DFT results

At the r2SCAN level, interstitial Cu in MoO3 (I23) shows a change of the cell's net moment with one Cu atom added of 0.00 μB.